{"compound": "alpha-Al2O3", "space_group": "R-3c", "system": "interstitial H next to interstitial H, charge +1, spin 1/2, about C1 symmetry, nucleus: O with 1 H at 1.76 Å and 4 Al at 1.87 to 2.01 Å, 1.76 Å from the atom with the most spin", "method": "r2SCAN on HSE06 geometries", "remark": "this charge is never the stable one", "quadrupole coupling eQVzz/h of ¹⁷O [MHz]": 1.64, "net spin on the atom (in its Voronoi cell) [electrons]": 0.095}
{"compound": "α-quartz silica", "space_group": "P3_221, no. 154", "system": "C–Cu complex (C(Si)–Cu(i)), charge +2, spin 1/2, about C1 symmetry, nucleus: O with 1 Si at 1.61 Å and 1 Cu at 1.80 Å, 1.8 Å from the atom with the most spin", "method": "PBEsol on HSE06 geometries", "remark": "the sign means little, as η is near 1", "quadrupole coupling eQVzz/h of ¹⁷O [MHz]": -5.18}
{"compound": "baddeleyite-type hafnium oxide", "system": "Si-on-Hf substitution (Si(Hf)), charge -1, spin 1/2, about C1 symmetry, nucleus: O with 3 Hf at 2.05 to 2.15 Å, 2.74 Å from the atom with the most spin", "method": "r2SCAN on HSE06 geometries", "quadrupole coupling eQVzz/h of ¹⁷O [MHz]": -0.94, "net spin on the atom (in its Voronoi cell) [electrons]": 0.035}